[r2SCAN] Sr₃InP₃ (Pnma): crystallographic density Dx = 4.02 g cm⁻³, decomposition energy (negative if stable) = -32 meV per atom, cohesive energy per atom = 3.73 eV per atom; vs expt.: density 4.06 g/cm³ (orthorhombic, X-ray density)
[r2SCAN] TiNiRh₂ (P4/mmm): crystallographic density Dx = 9.87 g cm⁻³, decomposition energy (negative if stable) = 3 meV per atom, cohesive energy per atom = 5.67 eV per atom, N(EF) = 0.79 per eV per atom
[r2SCAN] ZrNi₂Si₃ (I4/mmm): crystallographic density Dx = 5.82 g cm⁻³, decomposition energy (negative if stable) = -11 meV per atom, cohesive energy per atom = 5.54 eV per atom, N(EF) = 0.33 per eV per atom
[r2SCAN+U] Ga₂VO₄ (Imma): crystallographic density Dx = 5.78 g cm⁻³, decomposition energy (negative if stable) = 49 meV per atom, N(EF) = 0.04 per eV per atom
[r2SCAN+rVV10] ScSeS (P-1): crystallographic density Dx = 4.09 g cm⁻³, decomposition energy (negative if stable) = 54 meV per atom, cohesive energy per atom = 5.06 eV per atom
[r2SCAN] Pt5CdP (P4/mmm): crystallographic density Dx = 16.90 g cm⁻³, decomposition energy (negative if stable) = -56 meV per atom, cohesive energy per atom = 5.09 eV per atom, N(EF) = 0.40 per eV per atom
[r2SCAN+rVV10] Ca₂TiO₄ (I4/mmm): crystallographic density Dx = 3.71 g cm⁻³, decomposition energy (negative if stable) = 43 meV per atom, cohesive energy per atom = 6.36 eV per atom
[r2SCAN] ordered Ta₀.₅Nb₀.₅O₂ (C2/m): crystallographic density Dx = 6.90 g cm⁻³, decomposition energy (negative if stable) = 58 meV per atom, cohesive energy per atom = 7.11 eV per atom
[vdW-DF3-opt2] Cs₂SnAs₂Se₆ (P3̄): crystallographic density Dx = 4.72 g cm⁻³, decomposition energy (negative if stable) = 0 meV per atom
[r2SCAN+rVV10] Na2SnSe3 (Cc): crystallographic density Dx = 3.70 g cm⁻³, decomposition energy (negative if stable) = 51 meV per atom, cohesive energy per atom = 3.20 eV per atom; vs expt.: Na2SnSe3 (orthorhombic): density 3.86 g/cm³ (single crystal, calculated from X-ray cell)
[r2SCAN] CuAl5S8 (F-43m): crystallographic density Dx = 3.06 g cm⁻³, decomposition energy (negative if stable) = -12 meV per atom, cohesive energy per atom = 4.43 eV per atom; vs expt.: Cu0.5Al2.5S4 (alloy, spinel, Fd-3m): density 3.06 g/cm³ (X-ray density)
[r2SCAN] LaPd₁₂ (I4/mmm): crystallographic density Dx = 10.91 g cm⁻³, decomposition energy (negative if stable) = 27 meV per atom, cohesive energy per atom = 4.33 eV per atom, N(EF) = 1.31 per eV per atom